Calculations on a neutral Se vacancy (6-fold site) in In6Se3S2 (C2/m) (33-atom cell) with HSE06 yield a D(E) averaged from about 0.4 eV below to about 0.4 eV above EF of 0.266 states/eV per atom.
With r2SCAN+D3(BJ)-ATM+SOC, we obtain for a P dopant on a Se site (P_Se) (site 9 of 10) in Sn2Ti2TaSe10 (P3m1, No. 156) (site fraction 1/30) a D(E) averaged from about 0.4 eV below to about 0.4 eV above EF of 0.352 states/eV per atom.
Calculations on a neutral C-on-N antisite defect (C_N) (site 1 of 3) in MoNb5C3N3 (P3m1, No. 156) (periodic cell with 48 atoms) with PBEsol yield a D(E) averaged from about 0.4 eV below to about 0.4 eV above EF of 0.389 states/eV per atom.
Calculations on a neutral S monovacancy (V_S) (next to 3 Al and 1 Zn) in Al5ZnS8 (I-4m2, No. 119) (periodic cell with 28 atoms) with PBEsol yield a D(E) averaged from about 0.4 eV below to about 0.4 eV above EF of 0.202 states/eV per atom.